DFT results

crystal, space group, system, method, remark, average DOS within approximately ±0.4 eV of the Fermi level [states/eV per atom]
ScCo3B2, P6/mmm, "substitutional Ta impurity at the Sc site, sublattice concentration 1/6", PBEsol, -, 0.570
Zn, R-3m, "Cd substitutional (site 1 of 2), 16.7% Cd substitution", optB88-vdW, -, 0.263
Ba5TaN4F2, Cm, "substitutional P impurity at the N site (4-fold site), sublattice concentration 1/12", PBEsol, doubtful: it relaxed to a cell whose proportions differ from the given one's by over 8%, 0.301
LaRuSi2, P21/m, -, r2SCAN, -, 0.394